Calculated properties

DFT (r2SCAN) predicts that the (001) surface of BaAgScSe2S (Cmcm) (ending in half a plane of BaAgS over Se) has an E_surf of 0.57 J m-2.
r2SCAN+rVV10 gives a (0001)-oriented Bi6GeTe10 surface (R-3m, No. 166) (Te-terminated, with Bi, Te, Bi, Te, Te, Bi, Te and Ge beneath) an E_surf of 0.16 J m-2.
DFT (r2SCAN) predicts that a (011)-oriented orthorhombic Pt3Si surface (Pt-terminated, with PtSi beneath) has an E_surf of 1.56 J m-2.
DFT (r2SCAN) gives a (110)-oriented Ta4MoC4 surface (I4/m, No. 87) (terminated by half a layer of Mo, with TaC beneath) an E_surf of 3.01 J m-2.
DFT (r2SCAN) predicts that a (111)-oriented C15 ScCo2 surface (terminated by half a layer of Co, with Sc beneath) has an E_surf of 2.01 J m-2.
DFT (r2SCAN) gives a (010)-oriented Ti surface (Cmcm, No. 63) (Ti-terminated, with Ti and Ti beneath) an E_surf of 2.21 J m-2. Experiment gives Ti (phase not stated) a mean surface energy of 1.7 J/m² (high temperature, printed temperature unit doubtful).
r2SCAN+rVV10 predicts that the (100) surface of SO3 (P21/c) (ending in 2 O over S) has an E_surf of 0.11 J m-2.
DFT (r2SCAN) gives a (001)-oriented SmPdGa surface (Pnma, No. 62) (Sm-terminated, with Pd beneath) an E_surf of 1.48 J m-2.